First-principles data

r2SCAN+U predicts that triclinic NiV2O6 (remark: without scattering by spins) has a BTE-calculated LTC along the a axis at 300 K using r2SCAN+U of 6.22 W/(m K), a b-axis κ_L at 300 K from the phonon BTE with r2SCAN+U of 5.45 W/(m K), a κ_L along c at 300 K (r2SCAN+U, phonon BTE) of 5.91 W/(m K), a phonon thermal conductivity κ_ph in the direction where it is highest, from the Boltzmann equation with r2SCAN+U at 300 K of 6.81 W/(m K) and an average lattice thermal conductivity of the isotopically pure crystal at 300 K (BTE, r2SCAN+U) of 5.81 W/(m K).
r2SCAN, with independent particles gives Dy3Ga4 (space group Immm) an imaginary part of the film's refractive index at 193 nm of 2.46, a film n at 193 nm of 1.42 and an absorber thickness for OD = 3 at λ = 193 nm of 44 nm.
r²SCAN gives CuTaO3 (space group C2/m) a bulk elastic modulus of 62 GPa.
r²SCAN predicts that Ti2WB2(101) (space group P4/mbm) has an E_surf of 3.3 J m-2.